Calculated properties

When CBr3F3Si (C2/m) (in the unit cell of CCl3F3Si) is calculated with r2SCAN+D3(BJ), the hole effective mass (harmonic mean over directions) is 1.526 m₀.